First-principles data

crystal & space group & system & functional & remark & surface energy γ [J m-2] \\
\hline
(100) BaIr2Be2 surface & No. 70 & - & DFT-r2SCAN & - & 1.40 \\
(100) CaY3O2N2 surface & No. 123 & - & DFT-r2SCAN & - & 1.06 \\
Gd6Si3B & Amm2 & (001) surface & DFT-r2SCAN & - & 1.12 \\
Tc2GaAlGe2 & P4mm & (110) surface & DFT-r2SCAN & - & 1.85 \\
ZnAlGeN3 & C222 & (101) surface & DFT-r2SCAN & - & 2.08 \\
(112) Ag2CuAsSe4 surface & No. 82 & - & r2SCAN+rVV10 & - & 0.46 \\
(10-1) CdZn3Se4 surface & No. 4 & - & r2SCAN+rVV10 & - & 0.48 \\
(10-11) CsHg3Cd3GeAs3Se12 surface & No. 146 & - & r2SCAN+rVV10 & may be polar & 0.54 \\
(0001) RbHg3Cd3GeAs3S12 surface & No. 146 & - & r2SCAN+rVV10 & - & 0.53 \\
Sr6La2Al4O15 & C2 & (001) surface & DFT-r2SCAN & perhaps lowered by a distortion & 1.11 \\
silver thiophosphate (Ag3PS4) & No. 31 & (010) slab & r2SCAN+rVV10 & - & 0.32 \\
(010) orthorhombic Ti3Sn surface & - & - & DFT-r2SCAN & - & 1.49 \\
(010) Cs2HfO3 surface & No. 64 & - & DFT-r2SCAN & - & 0.16 \\
(103) ZnGa2SnAs4 surface & No. 121 & - & r2SCAN+rVV10 & - & 0.89 \\
BaAu2Ga2 & I4/mmm & (103) surface & r2SCAN+rVV10 & - & 0.89 \\
(120) Fe2RuTe3Se3 surface & No. 31 & spin-restricted & r2SCAN+rVV10 & - & 1.11 \\